| Compound | Case | Theory | Remark | Ruthenium 3d5/2 electron binding energy below the Fermi level after calibration against a single experimental peak [eV] | XPS chemical shift of Ru 3d5/2 from the substrate component [eV] |
|---|---|---|---|---|---|
| adsorbate-free Ru (0001) facet | surface Ru atom (bonded to H and 9 Ru; level with the adsorbate-free surface's top heavy atom; one of 2 alike) beside reacted RuCp2 (split into C10H9Ru (on Ru) and H (on Ru)), adsorption density 0.99 nm⁻² | PBEsol ΔSCF on r2SCAN+rVV10 geometries | its lab check passed, but had no case like this; other products may be lower | 279.65 | -0.34 |